Li4SSe [R-3m], substitutional As on the S site (AsS), 25% As substitution / PBE / total magnetization of the cell 1 μB / largest atomic spin magnetic moment 0.244 μB
AlGa2InO6 [Cm], neutral Ga-site vacancy (VGa) (6-fold site), 30-atom host supercell / r2SCAN+D4 / total magnetization of the cell 3 μB / largest atomic spin magnetic moment 0.654 μB
Al2NP [P3m1], neutral P-site vacancy (VP), -2% biaxial strain in the (0001) plane of the ordered structure, 36-atom supercell / PBEsol / total magnetization of the cell 1.058 μB / largest atomic spin magnetic moment 0.110 μB
yttrium oxide iodide, substitutional N on the O site (NO) in a sheet, site fraction 1/8 / PBE (remark: doubtful) / total magnetization of the cell 0.232 μB / largest atomic spin magnetic moment 0.058 μB